formula; symmetry; functional; remark; result
LaIrP; I41md, #109; r2SCAN; metallic, and in good metals electrons carry most of the heat; "κ_el at room temperature from the Wiedemann–Franz relation 7.3 W/m·K; bulk/shear modulus ratio 3.03; speed of sound (longitudinal) 4.52 km/s; v_t 2.17 km/s; Debye-averaged speed of sound 2.44 km/s; Debye temperature 264 K; lower limit of lattice thermal conductivity 0.66 W/m·K"
LaNiZnGa2; Imm2, #44; r2SCAN; -; "bare intraband plasma frequency ħω_p 4.78 eV; minimum unscreened plasma energy over polarizations 4.36 eV; energy of the lowest plasmon mode 13.53 eV; −Re(ε)/Im(ε) at a wavelength of 633 nm 0.24; solar absorptance at zero transmittance 39 %; luminous transmittance of a 10 nm thick film 29 %"
PdTe2; Cmce, #64; r2SCAN+rVV10; -; "hyperbolic spectral bandwidth Δ(ħω) 0.00 eV; average imaginary part of the interband relative permittivity (800–2500 nm) 43"
HfNi3Pt4; I4/mmm, #139; r2SCAN; -; "ε_1 at 633 nm -0.11; imaginary part of the dielectric constant at a wavelength of 633 nm 21"
Mn2WAl; Fm-3m, #225; r2SCAN; -; "electronic density of states N(E_F) with SO coupling 0.39 per eV per atom; E_coh (SOC) 4.48 eV atom⁻¹"
MgGa8Al2; P-1, #2; r2SCAN; -; ΔH_f 0.06 eV atom⁻¹
Pr(NH2SO3)3·2H2O; P-1, #2; r2SCAN+rVV10 shifted to the HSE06 gap; -; "real part of the refractive index at 589 nm with the electric field 31° off the a axis 1.60; real part of the refractive index at 589 nm with the electric field 50° off the b axis 1.62; refractive index at 17° from [001] at a wavelength of 589 nm 1.63"
Pd4AgAu; Cmmm, #65; r2SCAN; -; "second-order elastic constant C44 69.0 GPa; second-order elastic constant C55 75.6 GPa; second-order elastic constant C66 70.4 GPa"
Li5MnBr8; Cmmm, #65; r2SCAN+U; -; "distance between the nearest manganese and bromine atoms 2.51 Å; distance between the nearest lithium and bromine atoms 2.66 Å"
ScPd4In3; I4/mmm, #139; r2SCAN; -; "second-order elastic constant C11 203 GPa; second-order elastic constant C12 73.9 GPa; second-order elastic constant C13 120 GPa; second-order elastic constant C33 159 GPa; second-order elastic constant C44 67.5 GPa; second-order elastic constant C66 21.6 GPa"
CsBCl3; Pnnm; HSE06; -; calculated band gap 6.19 eV
Sc3Au4Ga2; C2/m, #12; r2SCAN; -; "number of electrons in occupied 3d states per Sc atom 1.8; barycentre of the filled part of the Sc 3d band referenced to the Fermi energy -2.35 eV; number of electrons in occupied 5d states per Au atom 9.5; barycentre of the filled part of the Au 5d band referenced to the Fermi energy -5.23 eV; number of electrons in occupied 4s states per Ga atom 1.3; barycentre of the filled part of the Ga 4s band referenced to the Fermi energy -6.96 eV"
KSc3Te5; C2/m; r2SCAN+rVV10; -; barycentre of the filled part of the Te 5p band referenced to the valence band edge E_v -2.34 eV
MgNb2O6; C2/m, #12; r2SCAN; -; "distance between the nearest niobium and oxygen atoms 1.80 Å; distance between the nearest magnesium and oxygen atoms 2.02 Å"
SrLaPdGe2; C2/m, #12; r2SCAN; -; "number of electrons in occupied 4s states per Ge atom 1.5; barycentre of the filled part of the Ge 4s band referenced to the Fermi energy -8.20 eV; number of electrons in occupied 4p states per Ge atom 3.2; barycentre of the filled part of the Ge 4p band referenced to the Fermi energy -1.97 eV"
MgSn4Te5; R-3m, #166; r2SCAN+rVV10; -; "shear modulus 27.7 GPa; Young modulus 69.6 GPa; Poisson's ratio 0.26; crystal density 6.15 g/cm3; bulk modulus (K) 47.6 GPa; universal elastic anisotropy index 1.1"
Mg2RhPt9; P4/mmm, #123; r2SCAN; -; "distance between the nearest magnesium and platinum atoms 2.76 Å; distance between nearest platinum atoms 2.77 Å; distance between the nearest rhodium and platinum atoms 2.77 Å"
Nd3BeCrS7; P63; r2SCAN; -; "number of electrons in occupied 5d states per Nd atom 1.8; number of electrons in occupied 3d states per Cr atom 4.7; barycentre of the filled part of the Cr 3d band referenced to the valence band edge E_v -2.35 eV; number of electrons in occupied 3p states per S atom 4.7; barycentre of the filled part of the S 3p band referenced to the valence band edge E_v -2.24 eV"
C10H12Cu2N10O2; P21/c, #14; r2SCAN+rVV10; -; "second-order elastic constant C44 9.8 GPa; second-order elastic constant C55 17.3 GPa; second-order elastic constant C66 6.4 GPa; second-order elastic constant C15 -7.6 GPa; second-order elastic constant C25 -1.2 GPa; second-order elastic constant C35 -14.8 GPa"
Sc2CoGe2; C2/m; r2SCAN; -; average volume per atom 17.0 Å³/atom
BaCa2MgCu; P4/mmm, #123; r2SCAN; -; interstitial electron count per f.u. 0.25
Tl2C2O4; P21/c, #14; HSE06; -; calculated band gap 4.05 eV
Bi3Te2Se; P-3m1, #164; r2SCAN+rVV10; -; ΔH_f -0.25 eV atom⁻¹
TaV2W2; R-3m, #166; r2SCAN; -; "magnitude of the V quadrupole coupling constant 0.519 MHz; frequency of the uppermost V NQR line 0.111 MHz; electric field gradient V_zz at W -5.87 ×10²¹ V/m²; W quadrupolar asymmetry parameter η_Q 0.00"